We ran r2SCAN on NbNi4Al5 [P4/mmm] and found that its CIE 1976 lightness is 76, its CIELAB a* is 4, its CIELAB b* is 3 and its chroma in the CIE L*a*b* colour space is 5.
We ran r2SCAN on monoclinic TiTa5 [P21/m, No. 11] and found that its CIE 1976 lightness is 70, its CIELAB a* is 14, its CIELAB b* is -1 and its chroma in the CIE L*a*b* colour space is 14.
We ran r2SCAN on tetragonal Cu5Si [P4/mmm, No. 123] and found that its CIE 1976 lightness is 86, its CIELAB a* is 0.00, its CIELAB b* is 4 and its chroma in the CIE L*a*b* colour space is 4.
When Nb3Te [Pm-3n] is calculated with r2SCAN, the CIE 1976 lightness is 83, the CIELAB a* is -2, the CIELAB b* is 5 and the chroma in the CIE L*a*b* colour space is 5.
We ran r2SCAN on monoclinic PtAu3In2 [C2/m, No. 12] and found that its CIE 1976 lightness is 88, its CIELAB a* is 2, its CIELAB b* is 8 and its chroma in the CIE L*a*b* colour space is 8.
When tetragonal Pd2Ag3 [P4/mmm, No. 123] is calculated with r2SCAN, the CIE 1976 lightness is 82, the CIELAB a* is 1, the CIELAB b* is 5 and the chroma in the CIE L*a*b* colour space is 5.
We ran r2SCAN+rVV10 on SrMnSb2 [P4/nmm] and found that its CIE 1976 lightness is 64, its CIELAB a* is 1, its CIELAB b* is -3 and its chroma in the CIE L*a*b* colour space is 3.
When tetragonal TaNi4Al5 [P4/mmm, No. 123] is calculated with r2SCAN, the CIE 1976 lightness is 76, the CIELAB a* is 3, the CIELAB b* is 3 and the chroma in the CIE L*a*b* colour space is 4.
We ran r2SCAN on YPdSb2 [P4/nmm] and found that its CIE 1976 lightness is 73, its CIELAB a* is 11, its CIELAB b* is -3 and its chroma in the CIE L*a*b* colour space is 11.
When cubic InSnBi2 [Fm-3m, No. 225] is calculated with r2SCAN+rVV10, the CIE 1976 lightness is 89, the CIELAB a* is 6, the CIELAB b* is -4 and the chroma in the CIE L*a*b* colour space is 7.
We ran r2SCAN+rVV10 on rhombohedral LaYAsSe [R3m, No. 160] and found that its CIE 1976 lightness is 54, its CIELAB a* is -8, its CIELAB b* is -9 and its chroma in the CIE L*a*b* colour space is 12.
We ran r2SCAN on cubic LaPd4Sn12 [Im-3, No. 204] and found that its CIE 1976 lightness is 85, its CIELAB a* is -2, its CIELAB b* is 1 and its chroma in the CIE L*a*b* colour space is 2.
We ran r2SCAN on Mg2NiAuN [P4/mmm] and found that its CIE 1976 lightness is 82, its CIELAB a* is -3, its CIELAB b* is 2 and its chroma in the CIE L*a*b* colour space is 3.
When tetragonal Sc3Ir2Zn [P4/mmm, No. 123] is calculated with r2SCAN, the CIE 1976 lightness is 76, the CIELAB a* is 4, the CIELAB b* is 12 and the chroma in the CIE L*a*b* colour space is 12.
When orthorhombic Au5CdAl2 [Immm, No. 71] is calculated with r2SCAN, the CIE 1976 lightness is 87, the CIELAB a* is 5, the CIELAB b* is 6 and the chroma in the CIE L*a*b* colour space is 8.
We ran r2SCAN on orthorhombic IrPt2Zn4 [Cmmm, No. 65] and found that its CIE 1976 lightness is 84, its CIELAB a* is 0.00, its CIELAB b* is 7 and its chroma in the CIE L*a*b* colour space is 7.